| Formula | Space group | Case | Theory | Remark | Result |
|---|---|---|---|---|---|
| WMo2Si6 | Fmmm | (001) surface, 6.8 Å film | r2SCAN+SOC | - | E_surf 2.3 J/m^2 |
| Cd4MnS4Se | I-4, tetragonal | - | DFT-PBEsol | - | magnetic moment per atom 0.5 μ_B/atom |
| SrAgTaS4 | P21/m, monoclinic | - | WC | doubtful: it includes the strain energy of another functional's geometry | formation enthalpy -1.0 eV per atom |
| PdNi2Sn4 | C2/m, monoclinic | (110) surface plane, 7.8 Å thick film | DFT-HSE06 | - | work function φ 4.6 eV |
| ordered In0.75Al0.25P0.25As0.75 | Pmm2, orthorhombic | substitutional Ga impurity at the Al site (Ga_{Al}), 1/4 substitution | DFT-r2SCAN | - | substitution energy E_sub 0.5 eV |
| RaPbTeO6 | P312, trigonal | (11-20) surface plane, 5.5 Å thick film | DFT-PBEsol | - | CBM depth below vacuum 5.3 eV |
| SrCo2PAs | I4mm, tetragonal | (100) surface plane, 7.6 Å thick film | DFT (LDA) | doubtful: it includes the strain energy of another functional's geometry | E_surf 1.3 J/m^2 |
| MgV2O4 | I41/amd | Zn substituting for V, 1 in 8 | r2SCAN+D3(BJ)-ATM | doubtful: the reference from which the result counts may be unsound | substitution energy E_sub 2.2 eV |
| InAl2As2Sb | I-4m2 | (100) surface, 8.5 Å film | DFT-r2SCAN | - | CBM depth below vacuum 4.0 eV |
| Sc2PBi | P63/mmc, hexagonal | - | PET-OMat-S (machine-learned potential) | - | volume 23 Å3/atom |
| Cr4VTe8 | P-3m1 | As substituting for Te (4-fold site), 1 in 16 | DFT-r2SCAN | doubtful: it includes the strain energy of another functional's geometry | substitution energy E_sub 0.9 eV |
| HfZrTaS6 | - | 2D form | DFT-HSE06 | - | near-Fermi-level density of states (DOS, window half-width ≈ 0.4 eV) 0.245 states/eV per atom |